Computed values

Formula  Case  Method  Remark  Result
oxygen interstitial close to the amorphous HfO2/amorphous In2O3 interface  0.0 Å into the amorphous HfO2 from interface 1, bonded to 1 Hf + 2 O at charge +2, bonded to 2 Hf + 1 In at charge -2, Fermi level at the VBM of amorphous In2O3, against O2 molecules  HISS  one site in one model; not converged with the cell's size; not checked against measurements  E_f (q = +2) -2.18 eV; E_f (q = -1) 3.51 eV
atomic H adsorbed on Ru(0001) precovered with 1.3 hfac per nm²  1.59 nm² cell, hfac: hexafluoroacetylacetonate  RPBE//rev-vdW-DF2  the same calculation in rev-vdW-DF2 missed its lab check on clean surfaces  E_f [reference species: H2(g)] -0.46 eV
C_i near the interface of nitrided SiO2 with polar-face 4H-SiC  1.2 Å into the amorphous SiO2 from interface 1, the Si face, (0001), of 4H-SiC against nitrided SiO2, bonded to 1 C + 1 H at charge +2, bonded to 1 C + 1 H + 2 Si at charge -2, Fermi level at the VBM of 4H-SiC, against graphite  HISS  one site in one model; the defect moves or rebonds away from this site; not checked against measurements  E_f (q = +1) -0.67 eV; E_f (q = 0) 0.71 eV; E_f (q = -1) 4.27 eV; E_f (q = -2) 7.85 eV
a-In-Ga-Zn-O (In:Ga:Zn = 1:4:1) containing an F_i defect  at a site where it rests at charge -1 as a fluoride ion, with F bonded to Ga at 1.83 Å, Zn at 2.46 Å, Fermi level at the conduction band minimum, against ½F2  HSE06 (relaxed in HSE06)  a learned potential made the glass; not checked against measurements; one site in one model  E_f (q = -1) -3.98 eV
atomic Si adsorbed on Si-terminated NbSi2(10-12) precovered with 3.9 N per nm²  1.53 nm² cell  RPBE//rev-vdW-DF2  the same calculation in rev-vdW-DF2 missed its lab check on clean surfaces; the surface itself rearranges; the layer rearranges into a lower form than its reference; the search may have missed a lower arrangement of the layer  ΔE_form (ref. SiH4(g) and H2(g)) 0.28 eV; change in adsorption energy relative to the clean surface (positive = weaker binding) 0.42 eV
SiHI2 on Co/Si-terminated CoSi(100) with 3.4 preadsorbed CO per nm²  1.17 nm² cell  rev-vdW-DF2  this method missed its lab check on clean surfaces  formation energy referenced to gas-phase HI, SiH4 and H2 -3.49 eV; change in adsorption energy relative to the clean surface (positive = weaker binding) 0.36 eV
AlCpI adsorbed on Al-terminated NiAl(100)  -  r2SCAN+rVV10//rev-vdW-DF2  the same calculation in rev-vdW-DF2 missed its lab check; an adsorbate's ring lies on the surface, and has nearly left its metal; some starts fell apart, so it may be short-lived  ΔE_form (ref. Al(s), CH4(g), HI(g), H2(g)) 2.83 eV
atomic H adsorbed on Al-terminated γ-TiAl(110) precovered with 6.6 H per nm²  1.37 nm² cell  RPBE//rev-vdW-DF2  the same calculation in rev-vdW-DF2 missed its lab check on clean surfaces; the layer has a lower arrangement that the search missed  E_f [reference species: H2(g)] -0.13 eV; change in adsorption energy relative to the clean surface (positive = weaker binding) 0.28 eV
SiHI2 adsorbed on Cl-precovered (8.7 nm⁻²) Si-terminated NiSi2(111)  1.15 nm² cell  r2SCAN+rVV10//rev-vdW-DF2  the same calculation in rev-vdW-DF2 missed its lab check on clean surfaces; the surface itself rearranges; an adsorbed state may be short-lived  formation energy referenced to gas-phase HI, SiH4 and H2 -0.54 eV; change in adsorption energy relative to the clean surface (positive = weaker binding) 2.06 eV
CH3CCHCCH adsorbed on the Al-terminated Ni2Al3(10-11) surface  -  rev-vdW-DF2  this method missed its lab check  ΔE_form (ref. CH4(g) and H2(g)) 4.58 eV
atomic O adsorbed on Ir(211) precovered with 9.1 O per nm²  1.09 nm² cell  RPBE//rev-vdW-DF2  the same calculation in rev-vdW-DF2 missed its lab check on clean surfaces; the layer rearranges into a higher form than its reference, and a lower one may exist; the layer has a lower arrangement that the search missed; the search may have missed a lower arrangement of the layer  ΔE_form (ref. H2O(g) and H2(g)) 1.71 eV; change in adsorption energy relative to the clean surface (positive = weaker binding) 1.64 eV
SiHI2 adsorbed on Si-terminated Mo3Si(110) precovered with 17.7 Mo per nm²  1.35 nm² cell  optB88-vdW//rev-vdW-DF2  the same calculation in rev-vdW-DF2 missed its lab check on clean surfaces; an adsorbed state may be short-lived  formation energy referenced to gas-phase HI, SiH4 and H2 -4.68 eV
an O vacancy holding one H in amorphous In-Al oxide (In:Al = 2:1)  mean over sites, Fermi level at the conduction band minimum, against ½O2 and ½H2  HSE06 (relaxed in HSE06)  a learned potential made the glass; not checked against measurements  E_f (q = +1) 3.17 eV
CCHCHCHCHC(ads) on RuAl(110) with Al/Ru termination  -  optB88-vdW//rev-vdW-DF2  the same calculation in rev-vdW-DF2 missed its lab check  ΔE_form (ref. CH4(g) and H2(g)) 6.04 eV
interstitial N2 in a-InGaZnO with In:Ga:Zn = 3:1:2  at a site beside a void where it rests at charge 0 as an N2 molecule, with N bonded to no metal, and N bonded to no metal, Fermi level at the conduction band minimum, against N2 gas  DD-PBE0  a learned potential made the glass; not checked against measurements; without dispersion; one site in one model  E_f (q = 0) 0.14 eV
Ta(cyclo[CCHCHCHCH])Cp adsorbed on N-terminated ε-TaN(10-11)  -  r2SCAN+rVV10//rev-vdW-DF2  the same calculation in rev-vdW-DF2 missed its lab check; an adsorbate's ring lies on the surface, and has nearly left its metal  formation energy relative to Ta(s), CH4(g) and H2(g) 8.60 eV
SiH3SiHSiH3 adsorbed on Si-terminated MnP-type RhSi(011) (axes b < a < c) precovered with 12.6 Si per nm²  1.58 nm² cell  r2SCAN+rVV10//rev-vdW-DF2  the same calculation in rev-vdW-DF2 missed its lab check on clean surfaces; the search may have missed a lower arrangement of the layer  ΔE_form (ref. SiH4(g) and H2(g)) -0.94 eV
AlH2Cp adsorbed on Al/Cu-terminated η2-CuAl(001) (axes b < c < a)  -  RPBE//rev-vdW-DF2  the same calculation in rev-vdW-DF2 missed its lab check  formation energy (against AlH2Cp(g)) -1.30 eV; formation energy relative to Al(s), CH4(g) and H2(g) 5.86 eV
SiH3SiHSiH3 on Si-terminated C54 TiSi2(111) with a preadsorbed iodine density of 5.9 × 10¹⁴ atoms/cm²  1.36 nm² cell  rev-vdW-DF2  this method missed its lab check on clean surfaces; the surface itself rearranges; the layer rearranges into a higher form than its reference, and a lower one may exist; the layer has a lower arrangement that the search missed  ΔE_form (ref. SiH4(g) and H2(g)) -0.14 eV; change in adsorption energy relative to the clean surface (positive = weaker binding) 0.60 eV
CCCHO adsorbed on the Rh (100) facet  -  rev-vdW-DF2  this method missed its lab check  formation energy referenced to gas-phase CH4, H2O and H2 3.53 eV
adsorbed SiI2CH3 on the Mo–Si-terminated t-MoSi2(110) surface (t = tetragonal)  -  r2SCAN+rVV10//rev-vdW-DF2  the same calculation in rev-vdW-DF2 missed its lab check  formation energy relative to CH4(g), SiH4(g), HI(g) and H2(g) -3.76 eV
O vacancy near the interface of Al2O3/SiO2 on the Si(001) substrate  0.0 Å into the amorphous SiO2 from interface 4, the lower (001) face of Si against SiO2, at a site bonded to 2 Si, Fermi level at the VBM of Si, against O2 molecules  r2SCAN  one site in one model; not checked against measurements  E_f (q = 0) 4.68 eV
zinc interstitial close to the amorphous Al2O3/amorphous InGaZn4O7 interface  0.7 Å into the amorphous Al2O3 from interface 1, bonded to 4 O at charge +2, Fermi level at the VBM of amorphous InGaZn4O7, against hcp Zn  HSE06  one site in one model; includes a wider rearrangement of the stack; not converged with the cell's size; a hybrid's energy for a metal is a doubtful reference; not checked against measurements  E_f (q = +2) -5.23 eV
H interstitial defect near the Al2O3–In0.5Ga0.5As(110) interface  0.2 Å into the amorphous Al2O3 from interface 2, the lower (110) face of In0.5Ga0.5As against Al2O3, bonded to 1 As at charge +1, bonded to 1 Al + 1 Ga at charge -1, Fermi level at the VBM of In0.5Ga0.5As, against H2 molecules  r2SCAN  one site in one model; not checked against measurements  E_f (q = +1) -0.11 eV
atomic Cu adsorbed on Al-terminated θ-CuAl2(001) precovered with 19.2 H per nm²  1.46 nm² cell  rev-vdW-DF2  this method missed its lab check on clean surfaces  E_f vs. bulk Cu -0.20 eV
C adatom on Al/Co-terminated CoAl(110) pre-dosed with CO at 6.6 nm⁻²  0.91 nm² cell  rev-vdW-DF2  this method missed its lab check on clean surfaces; the layer rearranges into a higher form than its reference, and a lower one may exist  ΔE_form (ref. CH4(g) and H2(g)) 2.00 eV; change in adsorption energy relative to the clean surface (positive = weaker binding) 0.52 eV
a Ge vacancy near the interface of pseudomorphic Si0.5Ge0.5 on Si(001)  7.7 Å into the Si0.5Ge0.5 from interface 1, at a site bonded to 3 Ge + 1 Si, Fermi level at the VBM of Si0.5Ge0.5, against Ge  HSE06  one site in one model; the defect moves or rebonds away from this site; not checked against measurements  E_f (q = -2) 3.63 eV
CH3CNHCH3(ads) on CoSi2(110) with Co/Si termination  -  optB88-vdW//rev-vdW-DF2  the same calculation in rev-vdW-DF2 missed its lab check  formation energy referenced to gas-phase CH4, NH3 and H2 2.17 eV
interstitial O near the interface of Hf0.5Zr0.5O2/SiO2 on Si(001)  1.7 Å into the amorphous Hf0.5Zr0.5O2 from interface 2, the first interface of SiO2 with Hf0.5Zr0.5O2, bonded to 1 Si + 1 Zr at charge -2, Fermi level at the VBM of Si, against O2 molecules  r2SCAN  one site in one model; the defect moves or rebonds away from this site; not checked against measurements  E_f (q = -2) -2.83 eV
V_O near the a-HfO2/1L-MoS2 interface  4.3 Å into the amorphous HfO2 from interface 2, at a site bonded to 4 Hf, Fermi level at the VBM of monolayer MoS2, against O2 molecules  HISS  one site in one model; not checked against measurements  E_f (q = +1) 2.75 eV
atomic hydrogen on the aluminum/rhodium-terminated RhAl(110) surface precovered with chlorine at 5.9 atoms/nm²  1.01 nm² cell  optB88-vdW//rev-vdW-DF2  the same calculation in rev-vdW-DF2 missed its lab check on clean surfaces  E_f [reference species: H2(g)] -0.25 eV; change in adsorption energy relative to the clean surface (positive = weaker binding) 0.18 eV
self-trapped holes (a peroxide at charge +2) in amorphous In-Ga oxide (In:Ga = 1:5)  mean over sites at the top of the valence band, Fermi level at the conduction band minimum, against the perfect film  HISS  a learned potential made the glass; not checked against measurements, and a related check on crystals missed  E_f (q = +2) 5.21 eV